According to PBEsol, PbGeC2 [#115] (uniaxial [110] strain of +2%) has an energy relative to the unstrained structure of 3.009 meV/atom and a σ (uniaxial, tension positive) of 3.378 GPa.

At the PBEsol level, trigonal tellurium [#152] (+1.5% equibiaxial strain in (10-10)) shows an energy relative to the unstrained structure of 3.034 meV/atom and an average in-plane normal stress (+ tensile, − compressive) of 1.012 GPa.

At the r2SCAN level, ordered In0.6Al0.4As [#160] (-1% equibiaxial strain in (0001)) shows an energy relative to the unstrained structure of 2.336 meV/atom and an average in-plane normal stress (+ tensile, − compressive) of -1.434 GPa.

According to MACE-MPA-0 (machine-learned potential), nickel monoaluminide [#166] (uniaxial [1-100] strain of -1.6%) has an energy relative to the unstrained structure of 1.217 meV/atom and a σ (uniaxial, tension positive) of -1.856 GPa.

At the PBE+D3(BJ) level, Ti2CO2 [#119] (-1.2% equibiaxial strain in (110)) shows an energy relative to the unstrained structure of 1.278 meV/atom and an average in-plane normal stress (+ tensile, − compressive) of -1.198 GPa.

According to PBEsol, MgCdF4 [Cmmm] (+0.5% biaxial strain in the (001) plane) has an energy relative to the unstrained structure of 0.147 meV/atom and an average in-plane normal stress (+ tensile, − compressive) of 0.690 GPa.

At the PET-MAD-S 1.6 (machine-learned potential) level, ordered Mg0.75Zn0.25O [#47] (uniaxial [100] strain of -3%) shows an energy relative to the unstrained structure of 8.526 meV/atom and a σ (uniaxial, tension positive) of -9.943 GPa.

At the GFN1-xTB (tight binding) level, InGa3AlP5 [R3m] (+2.25% biaxial strain in the (0001) plane) shows an energy relative to the unstrained structure of 9.946 meV/atom and an average in-plane normal stress (+ tensile, − compressive) of 3.002 GPa.

At the PBEsol level, In2GaAlSe6 [R3] (+2.25% uniaxial strain along [0001]) shows an energy relative to the unstrained structure of 3.049 meV/atom and a σ (uniaxial, tension positive) of 1.932 GPa.

At the LDA level, B3N2P [#44] (uniaxial [100] strain of -1.6%) shows an energy relative to the unstrained structure of 3.678 meV/atom and a σ (uniaxial, tension positive) of -9.790 GPa.

According to MACE-MPA-0 (machine-learned potential), Ti8Si5Ge3 [C2/m] (-1% biaxial strain in the (100) plane) (remark: doubtful) has an energy relative to the unstrained structure of 0.802 meV/atom and an average in-plane normal stress (+ tensile, − compressive) of -0.906 GPa.

At the MACE-MPA-0 (machine-learned potential) level, NiMoP2 [#194] ([0001] axis strained by +2.4%, remaining dimensions unchanged) shows an energy relative to the unstrained structure of 7.111 meV/atom and a σ (uniaxial, tension positive) of 6.749 GPa.